Calculated properties

La-Mg compound La5Mg2 in C2/m
functional: DFT (r2SCAN)
Drude plasma energy ħΩ_p: 2.10 eV
vF,rms: 2.52 ×10⁵ m/s
resistivity–mean free path product (ρλ): 30.8 ×10⁻¹⁶ Ω m²
lowest plasma frequency ωp: 1.42 eV
maximum plasma energy ħω_p: 2.56 eV
resistivity scaling figure of merit ρλ for the best axis: 22.2 ×10⁻¹⁶ Ω m²

NbVPd4 in C2/m
functional: DFT (r2SCAN)
Drude plasma energy ħΩ_p: 3.02 eV
vF,rms: 3.30 ×10⁵ m/s
resistivity–mean free path product (ρλ): 19.7 ×10⁻¹⁶ Ω m²
lowest plasma frequency ωp: 2.58 eV
maximum plasma energy ħω_p: 3.40 eV
resistivity scaling figure of merit ρλ for the best axis: 15.4 ×10⁻¹⁶ Ω m²